an intermediate of the gas-phase ligand exchange Rh(acac)(cod) + AlI3 → Rh(cod)I + Al(acac)I2 (singlet, with both the old and the new bonds; acac: acetylacetonate, cod: 1,5-cyclooctadiene) was studied in PBE0-D3(BJ)//ωB97X-D3(BJ) (remark: not checked against measurements), where its relative enthalpy at 298 K (vs. separated reactants) equals -147.3 kJ/mol.
Within DFT (PBEsol), C diffusion along the Σ7 (111) twist grain boundary in fcc Cu (remark: the same calculation in r2SCAN missed its lab check) is found to have a relative energy of substitutional C, referenced to the most stable C state there of 0.88 eV and an interstitial carbon energy relative to the most stable carbon state there of 0.00 eV.